Computed values

We ran collision-limit rate theory on ωB97M-V//ωB97X-D3(BJ) on the gas-phase proton-transfer reaction Sn(NH2)Cl + NH3 → Sn(NH2)2 + HCl (remark: this method missed its lab check on rates; no saddle was found, and the real rate may be far lower) and found that its upper-bound log₁₀[k∞(100 °C)/(cm³ molec⁻¹ s⁻¹)] is -23.7, its upper-bound log₁₀[k∞(200 °C)/(cm³ molec⁻¹ s⁻¹)] is -20.7, its upper-bound log₁₀[k∞(300 °C)/(cm³ molec⁻¹ s⁻¹)] is -18.6 and its upper-bound log₁₀[k∞(400 °C)/(cm³ molec⁻¹ s⁻¹)] is -17.2. We ran DFT-r2SCAN on h-BN-like ZnO with 25% Be substitution on the cation sublattice, layers constrained to be planar (clamped to the wurtzite phase's (0001) plane at -3% biaxial strain, one quasi-random Zn36Be12O48 cell) (remark: not checked against measurements) and found that its film energy relative to the wurtzite-type film is 280.5 meV per formula unit. We ran DFT-HSE06 on titanium substituting for gallium next to lithium substituting for gallium (TiGa–LiGa) in beta-Ga2O3 (charge 0, spin 1/2, on the Ga site with 4 O at a mean 1.84 Å and the Ga site with 6 O at a mean 2.00 Å, about C1 symmetry, nucleus: Ti with 6 O at 1.75 to 2.21 Å, part of the defect, 4.52 Å from the atom with the most spin) (remark: transition-metal guests' couplings missed their lab check) and found that its ⁴⁷Ti principal hyperfine coupling constant (smallest in magnitude) is -0.06 MHz, its principal titanium-47 hyperfine parameter of intermediate magnitude is -0.08 MHz, its ⁴⁷Ti principal hyperfine coupling constant (largest in magnitude) is -0.21 MHz and its core-polarization contribution to the ⁴⁷Ti isotropic hyperfine coupling is -0.01 MHz. We ran optB88-vdW//rev-vdW-DF2 on the reaction acac* → CH3CCHC(CH3)O* + O* on Al/Cu-terminated η2-CuAl(001) (axes b < c < a) (acac: acetylacetonate) (remark: the same calculation in rev-vdW-DF2 missed its lab check) and found that its activation barrier relative to the adsorbed reactant is 0.15 eV.